Computed values

With HSE06, we obtain for BiYCaSe4 (#62) a calculated Eg (direct) of 2.41 eV and a calculated band gap including spin-orbit coupling of 1.77 eV.
With r2SCAN, we obtain for a (111) slab of Rh14Ca5B10 (#69) a surface energy γ of 1.94 J/m².
Calculations on a (001) slab of Ag2MgSr (#51) with RPBE yield an adsorption energy of atomic hydrogen at the GGA-RPBE level of -0.187 eV, a RPBE adsorption energy of CO of -0.48 eV and a DFT-RPBE adsorption energy of atomic hydrogen minus that of CO of 0.30 eV.
With r2SCAN, we obtain for CoBaO2 (#152) a net magnetization of 0.00 μ_B/atom.